First-principles data

| Crystal | Symmetry | System | Functional | Remark | Result |
|---|---|---|---|---|---|
| initial complex formed between TaCl5 and GeH2 in the gas phase en route to the insertion product Ta(GeH2Cl)Cl4 | - | singlet | ωB97X-D3(BJ) | - | Ta-Cl internuclear distance for the bond broken in going from reactants to products 2.48 Å; bond order (Mayer) of the Ta–Cl bond broken on going from reactants to products 0.65; Ta-Ge internuclear distance for the bond formed in going from reactants to products 3.20 Å; Mayer bond order of the Ta–Ge bond formed in the reaction 0.23; Ge-Cl internuclear distance for the bond formed in going from reactants to products 2.41 Å; Mayer bond order of the Ge–Cl bond formed in the reaction 0.54 |
| first transition state in the aqueous cleavage of the Si-N bond of Si(CH2SiH3)(OH)2-NHSiH3 (a cluster model of SiCN) by HF with HCl | - | 3 further explicit waters, etchant at 1 mol/L, its parts already together, associative path; at this point: Si-F forms | ωB97M-V/SMD//B3LYP-D4 | - | Wiberg bond index (WBI) for the Si-N bond to the departing group 0.52; intrinsic atomic orbital (IAO) charge on the Si center 1.77 e; IAO charge q(N) of the leaving atom -0.94 e; Si-F Wiberg bond order (forming bond) 0.14 |
| SiH3N(CH3)2 + HBr → SiH2BrN(CH3)2 + H2 (gas-phase protonolysis) | - | - | PW6B95-D3(BJ)//ωB97X-D3(BJ) | - | enthalpy of reaction at 298 K -99.9 kJ mol⁻¹ |
| CoSi | P213, no. 198 | one Cl atom captured by the Co monovacancy, Cl next to 5 Si and 2 Co, including the vacancy's formation, Cl taken from Cl2 gas, removed Co referred to the pure element | RPBE on rescaled r2SCAN geometries | not checked against measurements | heat of solution without zero-point correction 6.31 eV; E_sol incl. r2SCAN ZPE 6.34 eV |
| a-InGaZnO4 with 6.9 surface OH sites per nm² | - | band of the C-C stretch of CH3 bonded to C (mixed with the rock of CH3 bonded to C; antisymmetric N-C stretch of CH2 bonded to C and N; the higher in wavenumber of 2 such; one mode per cell) at the reacting site before the step O-H* + O-SiH2(NEt2)* → (O)2SiH2* + HNEt2 (earlier: SiH2(NEt2)2 binds at O-H and loses NEt2 as HNEt2), 1.2 nm² cell | rev-vdW-DF2 | not checked against measurements; one small patch, and a learned potential made the glass | integrated IR absorption intensity per cell, polarised along the surface normal 1.8 km/mol |
| freestanding (-111)-oriented monoclinic ZrO2 (P21/c) thin film with a thickness of 6 cation layers | - | bare, doped with 2 Nd for Zr and 1 O vacancy per 44 Å² cell, dopants in the outermost cation layer | PBEsol on r2SCAN+rVV10 geometries | the same calculation in r2SCAN+rVV10 missed its lab check | Nd segregation energy relative to the central layer of the film, negative for favorable segregation -1.153 eV per Nd |
| OH-terminated α-cristobalite SiO2(101) bearing 4.9 single Si–OH groups per square nanometer | - | C atom (in C4H11O2Si; bonded to 2 H, O and C; one of 2 alike) of the adsorbed product of the step O-Si(OEt)3* → O-SiH(OEt)2* + MeCH=O (earlier: Si(OEt)4 binds at O-H and loses OEt as EtOH), coverage 0.61 per nm² | PBEsol ΔSCF on r2SCAN+rVV10 geometries | not checked against measurements; the product may have lower forms | ΔEB(C 1s) relative to gas-phase tetraethyl orthosilicate (C bonded to 2 H, O and C) 0.32 eV |
| gas-phase dissociative ionization e⁻ + InBr3(SMe2) → InBr2(SMe2) + Br⁺ + 2 e⁻ | - | - | CCSD(T)//ωB97X-D3(BJ) | not checked against measurements | reaction threshold energy from thermochemistry at 0 K 15.10 eV |
| an extra Ir atom in amorphous silicon oxycarbide with 9% C and no H | - | charge +1, mean over cells' lowest sites | r²SCAN | this method missed its lab check; the glass is a bond-switching model | distance from Ir to its nearest neighbor 2.06 Å |
| complexation equilibrium [Mn(H2O)6]²⁺ + I⁻ ⇌ [MnI(H2O)5]⁺ + H2O in water | - | - | ωB97M-V/C-PCM//B3LYP-D4 with no outer waters | the same calculation in ωB97M-V/SMD missed its lab check | base-10 logarithm of the binding constant K at 25 °C 3.8 |
| gaseous Ni(dmae)2 | - | name: bis(2-dimethylaminoethoxo)nickel | binary-encounter-Bethe (BEB) theory on Hartree-Fock orbitals with an ωB97M-V threshold | not checked against measurements | total electron-impact ionization cross section at the peak 29.6 Å²; incident electron energy at maximum ionization cross section 90 eV |
| amorphous indium gallium oxide with an atomic In:Ga ratio of 1:2 | - | Ga atom (bonded to 4 O at 1.80 to 1.87 Å), defect-free, quenched sample 7 | HSE06 on r2SCAN geometries | such values missed their lab check; a learned potential made the glass; the sign means little, as η is near 1 | ⁷¹Ga quadrupole coupling C_Q (eQV_zz/h) 12.1 MHz |
| vacant O site near the interface of SiO2 on the (001) surface of Si0.75Ge0.25 strained to Si | - | 2.0 Å into the amorphous SiO2 from interface 1, total charge 0, reaction: Si-Si + HCl → Si-Cl + H-Si | RPBE | one path at one site in one model; may include a change elsewhere in the stack; not checked against measurements | EIS relative to neutral site + HCl(g) 1.45 eV; ETS − E(site⁰) − E(HCl, gas) 2.46 eV; energy of the reaction-path end point relative to the neutral site and HCl at infinite separation 0.58 eV |
| amorphous In-Ga-Zn-O (In:Ga:Zn = 2:1:3) | - | O atom (bonded to 2 In, 1 Ga and 1 Zn; 3.70 Å from the defect) at an O vacancy (charge 0; the missing O was bonded to 3 In and 1 Zn; nearest metals In at 1.7 Å, Zn at 1.9 Å, In at 2.5 Å, In at 2.6 Å and In at 3.2 Å) | r²SCAN | such values missed their lab check; a learned potential made the glass; includes a lasting rearrangement of the glass | ¹⁷O C_Q -2.92 MHz; quadrupolar asymmetry 0.42 |
| one more NH adsorbate on a Rh(211) slab preloaded with 9.4 NH per nm² | - | 1.07 nm² cell | optB88-vdW//rev-vdW-DF2 | the same calculation in rev-vdW-DF2 missed its lab check on clean surfaces | formation energy w.r.t. NH3(g) + H2(g) 1.09 eV; change in adsorption energy relative to the clean surface (positive = weaker binding) 1.32 eV |
| Y/Ti(0001) (single adatom) | - | - | r2SCAN+rVV10 | this method missed its lab check on barriers | lowest hopping diffusion barrier 0.071 eV |
| the reaction SiH* → H* + Si* on Si-terminated Mo3Si(110) precovered with 8.9 C per nm² | - | 1.35 nm² cell | harmonic transition-state theory on RPBE//rev-vdW-DF2 | the surface itself rearranges; the layer rearranges into a higher form than its reference, and a lower one may exist; an adsorbed atom has sunk below the surface; an adsorbed state may be short-lived; the barrier may be far too high, as the path may not begin at the reactant's lowest pose; may include a further rebuilding of the surface | log10 of the reverse rate coefficient in s⁻¹ per surface site at 300 °C, for unit coverages of the reacting species 3.6 |
| O2 interstitial in amorphous Ga-Zn oxide with a cation ratio of Ga:Zn = 5:1 | - | at a site beside a void where it rests at charge 0 as a triplet O2 molecule, with O bonded to no metal, and O bonded to no metal | r²SCAN | a learned potential made the glass; not checked against measurements, and a related check on crystals missed; one site in one model | effective Hubbard correlation energy U of the defect -0.04 eV |
| Si(100)-(2×1), with one H on each dimer atom | - | band of the umbrella of CH3 bonded to O (mixed with the antisymmetric deformation of CH3 bonded to C; antisymmetric deformation of CH3 bonded to O; one mode per cell) at the reacting site after the step Si-H* + Hf(MeCp)2Me(OMe) → Si-Hf(MeCp)2(OMe)* + CH4, 1.2 nm² cell | GGA-PBEsol | not checked against measurements; the product may have lower forms; rough, from few k-points | total in-plane IR intensity per cell (both components added) 0.4 km/mol |
| In_6/C54-TiSi2(001) (bare) | - | lowest form found, unreacted with the surface | r2SCAN+rVV10 | this method missed its lab check; the thin slab distorts; the surface is metastable, as it has a lower form | binding energy per atom relative to free atoms (positive = bound) 2.87 eV |
| reaction Ni(Me-amd)2(g) + 15 O3(g) → Ni(s) + 4 CO2(g) + 4 HCN(g) + 15 O2(g) + 7 H2O(g) | - | Me-amd: N,N'-dimethylacetamidinate | optB88-vdW//rev-vdW-DF2 | this method missed its lab check, putting depositions too far uphill | reaction energy from total electronic energies -46.57 eV; reaction Gibbs energy at 200 °C with all gaseous species at partial pressures of 1 bar -56.59 eV; reaction Gibbs energy at 300 °C with all gaseous species at partial pressures of 1 bar -58.64 eV; reaction Gibbs energy at 400 °C with all gaseous species at partial pressures of 1 bar -60.65 eV |
| amorphous C96H54 (a-C:H, [H] = 36 at.%) | - | reaction C=C + HBr → C(Br)-CH of one molecule with one C=C bond, at one 1.32 Å bond picked as typical, with the attacked C bonded to 3 C, and the double bond's other C to 3 C at angles of 116° and 126° to the bond, in the product | r2SCAN+rVV10 | the glass is a bond-switching model | distance from the attacked C to the double bond's other C 1.52 Å; distance of the molecule's bromine atom from the attacked carbon atom 2.16 Å; Br(molecule)–H(transferred) distance 2.25 Å; distance from the double bond's other C to the transferred H 1.08 Å |
| wurtzite GaN | P63mc | P on N's site next to interstitial H, net spin 1 μB at charge 0 and 0 μB at charge -1, in a metastable form at charge 0 | r²SCAN | one charge is never the lowest (negative U); this method missed its lab check | transition level ε(0/−) measured from the VBM 1.24 eV; transition level ε(0/−) measured down from the CBM 1.12 eV |
| amorphous Ga2O3 | - | Ga atom (bonded to 5 O; 3.06 Å from the defect) at interstitial H (charge -1; as a hydroxyl; nearest metals Ga at 2.5 Å, Ga at 2.6 Å, Ga at 3.1 Å, Ga at 3.1 Å and Ga at 3.2 Å) | r²SCAN | such values missed their lab check; a learned potential made the glass; metals trap two of the electrons; includes a lasting rearrangement of the glass | ⁷¹Ga quadrupole coupling C_Q (eQV_zz/h) -20.5 MHz; quadrupolar asymmetry 0.58 |